Simulation summary

Crystal, Symmetry, System, Method, Remark, Surface formation energy [J m⁻²]
CaPdBi, F-43m, "(110) surface, 4.7 Å film", MS-PBEl, doubtful: it includes the strain energy of another functional's geometry, 0.6